DFT results

gaseous PH(NEt2)2⁺, doublet, cation of: bis(diethylamino)phosphine by ωB97X-D3(BJ) -> central atom–ligand distance d(P–H) 1.415 Å, shortest central atom–ligand distance d(P–N) 1.618 Å, center-to-ligand d_max(P–N) 1.657 Å, min ∠H-P-N 99 °, widest angle at phosphorus between P–H and P–N bonds 111 °, angle between two P–N bonds 111 °
transition state of the gas-phase oxidative addition Ru(C2H5)Cp(CO) + PH3 → RuH(C2H5)(PH2)Cp(CO), along the singlet reaction coordinate by ωB97X-D3(BJ) -> r(P–H) for the bond being broken 1.43 Å, P-H Mayer bond order (breaking bond) 0.84, r_Ru–P (forming bond) 2.47 Å, MBO(Ru···P) for the bond being formed 0.55, r_Ru–H (forming bond) 2.18 Å, MBO(Ru···H) for the bond being formed 0.12
the gas-phase oxidative addition PtCl2(CO) + PH3 → PtH(PH2)Cl2(CO) by ωB97X-D3(BJ) (remark: a species has a lower, rearranged form; the bond is only partly broken in the product) -> distance in the product between the formerly bonded P and H atoms 1.63 Å, Mayer bond order (MBO) of the cleaved P–H bond in the product 0.53, new Pt–P bond length in the product 2.41 Å, product Mayer bond order for the newly created Pt–P bond 0.59, new Pt–H bond length in the product 1.67 Å, product Mayer bond order for the newly created Pt–H bond 0.43